Simulation summary

DFT-PBEsol predicts that Pt3SSe3Te2 [Cm] has a formation energy of -0.4 eV/atom.
DFT-PBEsol predicts that tetragonal Pb3Sn2S3Se2 [I4mm] has a formation energy of -0.5 eV/atom.
DFT-PBEsol gives PbGe3 [I-42d] a formation energy of 0.2 eV/atom.
TM predicts that BaPtGaPbGe [Aem2] (remark: doubtful: it includes the strain energy of another functional's geometry) has a formation energy of -0.6 eV/atom.
rVV10 gives NbMn2S6 [C2/m] a formation energy of -0.8 eV/atom.
DFT-HSE06 predicts that Ti4Cu5Ag [Cmmm] has a formation energy of 0.0 eV/atom.
rSCAN predicts that orthorhombic Cu2Al4AsPSe4 [C222] (remark: doubtful: it includes the strain energy of another functional's geometry) has a formation energy of -0.7 eV/atom.
r²SCAN+SOC gives tetragonal Pd4Te [P-421c] (remark: doubtful: it includes the strain energy of another functional's geometry) a formation energy of -0.2 eV/atom.
PET-OMAD-S+D3(BJ) (machine-learned potential) gives GaAlSe3 [Cmc21] a formation energy of -0.6 eV/atom.
DFT-HSE06 gives MnGeCl4 [C2/m] (remark: doubtful: it includes the strain energy of another functional's geometry) a formation energy of -1.2 eV/atom.
DFT (LDA) gives trigonal SrSn2Te3 [P-3m1] (remark: doubtful: it includes the strain energy of another functional's geometry) a formation energy of -0.7 eV/atom.
DFT-r2SCAN gives monoclinic ordered Na0.5Li0.5VSe1.5S0.5 [C2/m] a formation energy of -1.1 eV/atom.